DFT results

PBEsol + harmonic transition-state theory on rescaled r²SCAN geometries and vibrations predicts that interstitial hydrogen diffusion in Pd (Fm-3m) (quantum tunnelling not included) (remark: the same calculation in r2SCAN missed its lab check on activation energies; run without spin, though r2SCAN would give the crystal moments) has a log₁₀[D(100 °C)/(m² s⁻¹)] of -12.0, a log₁₀[D(400 °C)/(m² s⁻¹)] of -9.8, a log₁₀[D(800 °C)/(m² s⁻¹)] of -8.9, an Arrhenius activation energy E<sub>a</sub> of diffusion at 400 °C of 0.34 eV and a common logarithm of the diffusion frequency factor D₀ in m²/s at 400 °C of -7.3.
r²SCAN gives missing O atom near the interface of amorphous Al<sub>2</sub>O<sub>3</sub> with amorphous InGaZnO<sub>4</sub> (in the amorphous InGaZnO<sub>4</sub>, 1.6 Å away from interface 2) (remark: one site in one model; shallow levels aren't counted; includes a wider rearrangement of the stack; a lower structure may be missing) a stable charge state across the a-InGaZnO<sub>4</sub> band gap of 2 e.